1. p(2×1)-O/Mo(110) (0.5 ML, threefold hollow), surface Mo atom (bonded to O and 10 Mo, and to O of the adsorbate; 1.2 Å below the adsorbate-free surface's top heavy atom; one of 2 alike) beside reacted hexafluoroacetylacetone (enol) (split into C5HF6O2 (on Mo) and H (on O)), coverage 0.89 × 10¹⁴ cm⁻²: r2SCAN ΔSCF on r2SCAN+rVV10 geometries (remark: its lab check passed, but had no case like this; other products may be lower) binding energy of the Mo 3d5/2 photoemission line (zero at the Fermi level, calibrated using one measured line) 228.14 eV, Mo 3d5/2 core-level shift with respect to the substrate line 0.24 eV, Mo 3d5/2 core-level shift excluding final-state screening, relative to the same line of the substrate 0.40 eV, Mo 3d5/2 final-state shift vs. the substrate line -0.16 eV